Simulation summary

compound	symmetry	functional	remark	intrinsic Seebeck coefficient along the a axis at 300 K [μV/K]	intrinsic Seebeck coefficient along the a axis at 600 K [μV/K]	intrinsic Seebeck coefficient along the a axis at 900 K [μV/K]	undoped b-axis Seebeck coefficient at 300 K [μV/K]	undoped b-axis Seebeck coefficient at 600 K [μV/K]	undoped b-axis Seebeck coefficient at 900 K [μV/K]
marcasite-type RuP₂	Pnnm, orthorhombic	r2SCAN + spin-orbit coupling	The undoped crystal's own electrons and holes change the coefficient by 10 μV/K or more up to 10¹⁸ per cm³ at 600 K and up to 10¹⁹ at 900 K, and the second set's often at heavier doping and lower temperature too. Those values hang on the gap, and on giving electrons and holes the same relaxation time. r2SCAN usually makes a gap too narrow. HSE06 gives these bands a gap of 1.05 eV	80	7	-61	833	466	328